Simulation summary

Cs₂UBr₆ (cesium hexabromouranate(IV)) in No. 225 by r²SCAN+U → DOS-weighted average of E − E_VBM over occupied Br 4p states -1.87 eV
Mg₆AgSn₅ in No. 65 by r²SCAN → volume per atom 22.8 Å³ per atom
Ba₂PtAg₃ in No. 69 by r²SCAN → unscreened Drude plasma frequency ħω_p 3.61 eV, smallest principal Drude plasma energy ħω_p 2.83 eV, lowest plasmon frequency 7.63 eV, fraction of incident sunlight absorbed by an opaque specimen 52 %, visible transmittance T_vis at a film thickness of 10 nm 38 %, spectral width of the indefinite-permittivity range 0.00 eV
Sr2InIrO6 in C2/m by HSE → maximum absolute site-projected moment within Ir spheres 0.90 Bohr magnetons, maximum absolute site-projected moment within O spheres 0.17 Bohr magnetons